crystal; space group; case; functional; remark; formation energy [eV]
In2AlP2As; P3m1; neutral point defect P_In (next to 3 As and 1 P), pure-element reservoirs, 24-atom supercell; r2SCAN meta-GGA; -; 2.39
hafnium pentatelluride (HfTe5); Cmcm; neutral point defect V_Hf, 36-site supercell, μ_Te at the Te-rich limit; r2SCAN+D3(BJ); -; 1.58
ordered Ta0.5Nb0.5S1.5Se0.5; P3m1; neutral point defect V_Se, pure-element reservoirs, 24-atom supercell; PET-OMat-S (machine-learned potential); doubtful: it includes the strain energy of another functional's geometry; 2.15
Sr2Zr7O16; R-3; neutral O vacancy (site 1 of 4), 25-atom cell, from the pure elements; DFT (PBE); doubtful: it includes the strain energy of another functional's geometry; 6.57
SnPt2Se6; P-3m1; neutral Se vacancy (site 1 of 3), 36-atom cell, from the pure elements; r2SCAN+D3(BJ); -; 2.16
ordered Al0.5Ga0.5P; P4/mmm; neutral point defect Al_P (next to 4 Al and 2 Ga), pure-element reservoirs, 32-atom supercell; DFT (PBEsol); -; 1.32
barium stannate (BaSnO3); Cmmm; neutral point defect V_Ba, -1.2% biaxial (110) strain, 30-atom supercell, elemental reference states; r2SCAN meta-GGA; doubtful: it includes the strain energy of another functional's geometry; 9.95
ordered Ta0.5Nb0.5Al3; P4/mmm; neutral point defect V_Nb, pure-element reservoirs, 32-atom supercell; MACE-MPA-0 (machine-learned potential); -; 2.86